{"formula": "bilayer of α-In2Se3-type Al2Te3 (fourfold side down) on α-In2Se3-type Al2Te3 (fourfold side up) in AcBbA AbBcA stacking", "case": "stacking sequence read from the bottom up, capital letters denote anions", "xc": "rev-vdW-DF2", "remark": "not checked against measurements; sensitive to the choice of valence shells", "energy relative to AcBbA BcCaB stacking [meV per unit cell]": 87.68, "interlayer spacing between the facing atomic planes [Å]": 4.230}
{"formula": "bilayer of α-In2Se3-type In2Te3 (fourfold side down) on α-In2Se3-type In2Te3 (fourfold side up) with its upper layer shifted 5/12 of the cell's long diagonal from AcBbA AbBcA stacking", "case": "sites lettered from the bottom, anions in capitals, AcBbA BcCaB is at 1/3", "xc": "r2SCAN+rVV10", "remark": "not checked against measurements; a layer's own planes slip at some shifts, so it may keep its form only by symmetry", "energy relative to AcBbA BcCaB stacking [meV per unit cell]": 11.22, "interlayer spacing between the facing atomic planes [Å]": 3.442, "electrostatic potential step (vacuum above minus below) [mV]": -23.0}